Computed values

## Hf7TiC8 in C2/m, Nb substituting for Hf (site 4 of 4), 1 in 14
SevenNet-0 (machine-learned potential) results
substitution energy E_sub: 0.58 eV

## Bi2InCu2Se2O4 in I4/mmm, tetragonal, W_Bi, 1 out of 8
r2SCAN+rVV10 results
substitution energy E_sub: -0.15 eV

## Ga3In5Te2Se6 in P1, triclinic, Cl_Se (site 3 of 6), 1 out of 12
vdW-DF-cx results
remark: doubtful: it includes the strain energy of another functional's geometry
substitution energy E_sub: 0.46 eV

## Sn3CuAuCo in P-3m1, trigonal, Pd_Cu, 1 out of 6
r2SCAN-L results
remark: doubtful: it includes the strain energy of another functional's geometry
substitution energy E_sub: -0.85 eV

## Ca3MgN in Pm-3m, Pb substituting for Mg, 1 in 8
r2SCAN+rVV10 results
substitution energy E_sub: -2.18 eV

## CuK6Si2O8 in P-1, triclinic, F_O (site 4 of 4), 1 out of 16
vdW-DF2 results
remark: doubtful: it includes the strain energy of another functional's geometry
substitution energy E_sub: -0.85 eV

## D03 GaFe3, Mn_Ga, 1 out of 8
PET-OMat-S (machine-learned potential) results
substitution energy E_sub: 0.50 eV

## chalcopyrite MgGeP2, In_Mg, 1 out of 10
r²SCAN results
substitution energy E_sub: 1.80 eV